Simulation summary

compound; symmetry; method; remark; net magnetic moment [μB per atom]
Ag₇Cd₄SnGe₄S₁₆; P1; r²SCANh; -; 0.00
intermetallic YFe₄Al₈; I4/mmm; r2SCAN; -; 0.54
α-divanadium pentoxide; Pmmn; r²SCAN+rVV10; -; 0.00
magnesium iridium oxide MgIr₂O₆; P3̄1m; r2SCAN; the magnetic order is undecided; 0.00
niobium telluride Nb₂Te; C2/m; r2SCAN; -; 0.00
L12 MgPt₃; -; revTPSS; -; 0.00
intermetallic Ca₂CuAg; Amm2; r2SCAN; -; 0.00
intermetallic GdPtZn₂; Cmcm; r2SCAN; -; 1.84
copper cadmium germanium sulfide (Cu₂CdGeS₄); Pc; r²SCAN+rVV10; -; 0.00
intermetallic TaNbW; Fmm2; r2SCAN; -; 0.00
Pb₂TmSbO₆; C2/c; r2SCAN; 4f moments left out; 0.00
calcium iridium germanide CaIr₂Ge₂; I4/mmm; r2SCAN; -; 0.00
hafnium zirconium tantalum oxide Hf₁₄ZrTaO₃₂; P1; r2SCAN; the magnetic order is undecided; 0.02
intermetallic TiIrZn; P3̄m1; r2SCAN; -; 0.00
SnSb₂Te₄; R3̄m; r²SCAN+rVV10; -; 0.00
barium titanium niobium oxide BaTi₂Nb₂O₆; P4/mmm; HSE06; -; 0.00
BaMgPF; P4/nmm; r2SCAN; -; 0.00
strontium copper titanium oxide Sr₇Cu₈TiO₁₆; I4/mmm; r²SCAN+U; the magnetic order is undecided; 0.03
cerium bismuth selenide CeBi₃Se₆; P2₁/m; r²SCAN+rVV10; the magnetic order is undecided; 0.00
intermetallic Ce₂Ni₂Zn; Immm; r2SCAN; -; 0.00
cadmium zinc oxide Cd₂ZnO₃; P3̄m1; HSE06+D3; -; 0.00
thorium copper arsenide ThCu₂As₂; Pnma; r2SCAN; -; 0.00
AgSi₂₉N₄₀; P1; r2SCAN; -; 0.00
strontium magnesium tin oxide Sr₁₅MgSn₁₆O₄₈; I4̄2m; HSE06; -; 0.00